Calculated properties

[hybrid DFT (HSE06)] 4H-carborundum [P63mc, hexagonal], fluorine–vacancy defect pair (FC–VSi), 4H polytype, charge +2, spin 3/2, on the hexagonal site of Si and the quasi-cubic site of C, about Cs symmetry, nucleus: C with 4 Si at 1.87 to 1.90 Å, 2.91 Å from the atom with the most spin, mean of 2 alike (remark: a state with opposed spins is lower; not HSE06's ground state): smallest-magnitude principal component of the carbon-13 HFC tensor = 4.76 MHz, middle principal component of the carbon-13 HFC tensor (ordered by magnitude) = 4.86 MHz, ¹³C hyperfine tensor eigenvalue with the largest absolute value = 9.67 MHz, core contribution to A_iso(¹³C) = -1.56 MHz